CdCo$_{3}$O$_{4}$ (R3m) was studied in HISS (remark: not the ground state), where its net spin moment equals 1.1 Bohr magnetons per atom. Within r2SCAN, W2TaMo3 (Cmm2) is found to have an electrical resistivity at 300 K of 6 μΩ-cm. Within HSE06, CuLaNiSc (Amm2) (using the LaYNiCu cell parameters) is found to have a theoretical E$_{g}$ of 0.0 eV. Bi$_{3}$O$_{12}$Sb$_{3}$W (R3) was studied in r2SCAN (remark: doubtful), where its conduction-band effective mass equals 1.11 m0. Within LDA+SOC, Rh2CuGa (Fm-3m) is found to have a density of states within about 0.2 eV of the Fermi energy of 0.998 states/eV per atom and an avg. Fermi velocity v$_{F}$ of 3.381 10⁵ m/s. PdSeTe (P2$_{1}$/c) (uniaxially strained by +1.6% along [010]) was studied in r2SCAN+rVV10, where its lowest zone-center optical phonon frequency (negative if imaginary) equals 46.94 1/cm. Within PBEsol, ordered In$_{1.5}$Al$_{0.5}$O$_{3}$ (R$\bar{3}$) is found to have a bulk elastic modulus of 171 GPa. Within LDA, Al$_{4}$AsP$_{2}$Sb (Amm2) is found to have a conduction-band effective mass of 0.29 m0. Within HISS, Mg2AgGaTe4 (I-42m) (+4.5% uniaxial strain along [001]) (remark: without LO-TO splitting) is found to have a top zone-centre optical mode of 266 1/cm. Within r2SCAN, CaO$_{2}$SSi (P4mm) is found to have an E$_{form}$ of -2.4 eV per atom. Ba$_{5}$O$_{15}$V$_{4}$ (P$\bar{3}$m1) was studied in PBEsol, where its elastic constant C$_{13}$ equals 55.53 GPa, its elastic constant C$_{33}$ equals 190.4 GPa, its elastic constant C$_{44}$ equals 34.14 GPa, its Poisson's ratio from the Hill-averaged bulk and shear moduli equals 0.342, its polycrystalline longitudinal sound velocity equals 5.203 km/s and its v$_{t}$ (polycrystal) equals 2.551 km/s. AgGa$_{3}$La$_{2}$ (P3m1) was studied in PBEsol, where its elastic constant C$_{33}$ equals 75.47 GPa, its elastic constant C$_{44}$ equals 51.33 GPa, its Poisson's ratio from the Hill-averaged bulk and shear moduli equals 0.272, its polycrystalline longitudinal sound velocity equals 4.049 km/s, its v$_{t}$ (polycrystal) equals 2.265 km/s and its Θ$_{D}$ (elastic) equals 263.8 K. Within r2SCAN, ordered InAs$_{0.5}$Sb$_{0.5}$ (Pmm2) (remark: without LO-TO splitting) is found to have a top zone-centre optical mode of 215 1/cm. Within SCAN, RhCu2In (I-4m2) is found to have an atomic volume of 14 Å³ per atom. Within LDA, Al$_{3}$As$_{5}$B$_{2}$ (Imm2) is found to have a conduction-band effective mass of 0.32 m0. GaN$_{3}$Zr$_{4}$ (Pm$\bar{3}$m) was studied in TM, where its E$_{form}$ equals -1.1 eV per atom.